- TiSb3P in Pm: vdW-DF-cx (remark: doubtful: it includes the strain energy of another functional's geometry) energy of mixing from TiP4 and TiSb4 in the Cmmm structure 38.42 meV/atom